[r2SCAN with a full core hole] amorphous indium gallium zinc oxide with an atomic ratio of In:Ga:Zn = 2:2:1, O atom (of a hydroxyl; neighbours Zn at 1.99 Å (which has 4 O), In at 2.16 Å (6 O), In at 2.51 Å (6 O); H at 0.971 Å; 0.97 Å from the defect) at interstitial H (charge +1; as a hydroxyl; nearest metals Zn at 2.3 Å, In at 2.5 Å, Zn at 2.6 Å, In at 2.6 Å and In at 2.8 Å) (remark: such values missed their lab check; a learned potential made the glass): shift of the onset of the O K-edge absorption (relative to the same atom without the defect) = 2.05 eV, shift of the centroid of the O K-edge absorption (relative to the same atom without the defect) = 0.96 eV
[optB88-vdW//rev-vdW-DF2] Ta(N(CH3)2)5 adsorbed on Al-terminated Al3Ta(110) (remark: the same calculation in rev-vdW-DF2 missed its lab check on binding energies): harmonic free energy of adsorption at 10 Pa (200 °C) = 0.39 eV, harmonic free energy of adsorption at 10 Pa (300 °C) = 0.68 eV, harmonic free energy of adsorption at 10 Pa (400 °C) = 0.97 eV
[RPBE on rescaled rev-vdW-DF2 geometries] Ag-substituted NiSi2(111) (Si-terminated, one Si → Ag, site depth 3.0 Å) (remark: the same calculation in rev-vdW-DF2 missed its lab check on pure metals): substitution energy (Ag taken from solid Ag, Si returned to solid Si) = 0.69 eV, segregation energy (from the like site 4.6 Å deep, negative if this site is favored) = 0.04 eV
[LDA] Zn-substituted Pbca Hf0.5Zr0.5O2 (antipolar orthorhombic), Zn/(all cations) = 6.25%, compensating O vacancy site fraction = 3.12%, stress-free, one quasi-random Hf15Zr15Zn2O62 cell (remark: not checked against measurements): shortest edge of the pseudocubic cell = 4.959 Å, middle edge of the pseudocubic cell = 5.035 Å, longest edge of the pseudocubic cell = 5.177 Å
[ωB97X-D3(BJ)] gaseous SiF2BrI⁻, doublet, anion of: bromodifluoroiodosilane: F-Si-I angle = 97 degrees
[r2SCAN with semicore states] amorphous In-Ga-Zn oxide (In:Ga:Zn = 2:1:3), O atom (bonded to 1 In and 2 Ga at 1.84 to 2.20 Å), defect-free, quenched sample 1 (remark: such values missed their lab check; a learned potential made the glass): quadrupole coupling C_Q of ¹⁷O = 3.89 MHz
[harmonic transition-state theory on r2SCAN+rVV10//rev-vdW-DF2] SiH2Cl(a) → SiH2(a) + Cl(a) on the Ni(111) facet (remark: the same calculation in rev-vdW-DF2 missed its lab check on barriers): log10 of the forward rate constant in s⁻¹ (200 °C) = 9.4, log10 of the forward rate constant in s⁻¹ (300 °C) = 9.9, log10 of the forward rate constant in s⁻¹ (400 °C) = 10.2, log10 of the backward rate constant in s⁻¹ (300 °C, per site at unit coverages) = 7.1
[DD-RSH-CAM] alpha-germanium selenide in Pnma, substitutional molybdenum impurity at the germanium site (remark: this charge state isn't settled): distance from the Mo atom to its nearest neighbour, Ge (charge -2) = 2.47 Å, displacement of the Mo atom from the lattice site (charge -2) = 0.91 Å
[RPBE-D3//r2SCAN+rVV10] CF2 on clean GaN(10-10), coverage 1.01 per nm², intact (remark: not checked against measurements; a bond of the surface opens): adsorption energy (negative if bound) = -2.29 eV
[HSE06-D3//r2SCAN+rVV10] adsorbed NO on Si(111):H with every surface Si site bearing one H, coverage 0.87 per nm², reacted: its N on 2 Si, inserted into a surface bond, and in the surface 1 Si-Si bond opened (remark: not checked against measurements; other products may be lower): reactive adsorption energy from the gas (negative if exothermic) = -0.28 eV
[PBEsol] Ruddlesden-Popper Sr2TiO4, (001) film clamped to the lattice of SrRuO3, space group I4/mmm, the ideal Ruddlesden-Popper cell's axes a ≤ b (remark: the same calculation in r2SCAN+rVV10 missed its lab check; r2SCAN+rVV10 missed a lab check of how strain shifts anatase's soft mode): soft-mode frequency along a = 98 cm-1, soft-mode frequency along b = 98 cm-1, soft-mode frequency along c = 212 cm-1, soft-mode share of the ionic permittivity along a = 0.91, soft-mode share of the ionic permittivity along b = 0.91, soft-mode share of the ionic permittivity along c = 0.32
[PBE0-D3(BJ)//ωB97X-D3(BJ)] the gas-phase ion-pair formation e⁻ + TiCl3(NEtMe) → TiCl2(NEtMe)⁺ (rearranged) + Cl⁻ + e⁻ (remark: not checked against measurements): thermochemical threshold energy at 0 K = 7.89 eV